Calculated properties

| Crystal | Symmetry | Case | Method | Result |
|---|---|---|---|---|
| Ti2Nb5Ga3Al20 | Cmmm | - | DFT (r2SCAN) | formation energy -0.41 eV per atom |
| MgZnMo3O8 | P63mc | - | DFT (r2SCAN) | calculated least direct gap 1.97 eV |
| Ba3 S1 Si4 | I4/mcm | - | HSE06 with spin-orbit coupling | excess of the least direct gap over the band gap by HSE06 with spin-orbit coupling 0.00 eV; narrowing of HSE06's band gap by spin-orbit coupling 0.00 eV |
| Cd3 Se2 Te1 | P3m1 | - | r²SCAN+rVV10 | formation energy -0.64 eV per atom |
| Sn3O4 | P21/c | (100) surface | r²SCAN+rVV10 | semilocal electron affinity 3.20 eV; semilocal ionisation energy 5.28 eV |
| NaGdRu3Si3 | P4/nmm | - | DFT (r2SCAN) | bulk modulus 94 GPa |
| Al8 Lu3 Tm1 | Pmmm | - | DFT (r2SCAN) | shear modulus 72 GPa; Young's modulus 168 GPa |
| In2 Mg3 O12 Si3 | P21/c | - | hybrid DFT (HSE06) | calculated least direct gap 5.36 eV |
| Al1 O4 Ti1 V1 | Imma | - | DFT (r2SCAN) | shear modulus 88 GPa; Young's modulus 232 GPa |
| Ca1 Dy2 O4 | Fd-3m | - | r²SCAN+rVV10 | electrons' distance to the next band at their edge 0.08 eV; holes' least distance to the next band, among the states near their edge 0.00 eV; hole mass in the lightest direction 1.89 mₑ; hole mass in the heaviest direction 1.89 mₑ; distance from the holes' edge to the other spin's 0.00 eV; holes' distance to the next band at their edge 0.00 eV |
| BaAl4 | I4/mmm | - | DFT (r2SCAN) | root-mean-square Fermi velocity 7.46 10⁵ m/s; plasma frequency along a 4.43 eV; plasma frequency along b 4.43 eV; plasma frequency along c 2.25 eV |
| Ni6 O8 Pt1 | Fm-3m | - | DFT (r2SCAN) | net magnetic moment 0.00 μB per atom |